First-principles data

cubic RbPbCl$_3$ by GW (G0W0@PBE) => computed E$_{gap}$ 3.38 eV
Ga$_2$NP (#156), -0.5% biaxial strain in the (0001) plane by PBEsol => electronic density of states near the Fermi level (within about 0.2 eV) 0.084 states/eV per atom, energy relative to the unstrained structure 0.596 meV per atom, direction-averaged in-plane stress σ$_{ip}$ (positive for tension) -1.184 GPa
CdZn4S5 (R3m) by Stillinger-Weber (force field) => Hill shear modulus 29.28 GPa, VRH-averaged elastic modulus E 78.24 GPa, polycrystalline Poisson's ratio ν (Hill average) 0.336, longitudinal sound velocity v$_l$ (polycrystalline) 5.262 km/s, v$_t$ (polycrystal) 2.616 km/s, Debye temperature from elastic wave velocities 318.1 K
SrVO$_2$Se (#123) by LDA => cell volume per atom 14.8 Å³ per atom
LiAg$_2$Ge (#225), on the lattice of LiAg2In by PBE => min. optical phonon freq. at Γ (imag. as negative) 66.51 cm^-1
NiHfO3 (R-3), no spin by SCAN (remark: doubtful: it includes the strain energy of another functional's geometry) => E − E(FM start) 1928 meV per Ni atom
rock-salt NaF (#225) by PBE => enthalpy of formation -2.72 eV/atom; vs experiment: formation enthalpy -575.4 kJ/mol (298 K)
GaPO4 (C2221), -1.6% uniaxial strain along [010] by SevenNet-0 (machine-learned potential) => energy relative to the unstrained structure 0.431 meV per atom, uniaxial stress (+ tensile, − compressive) -0.549 GPa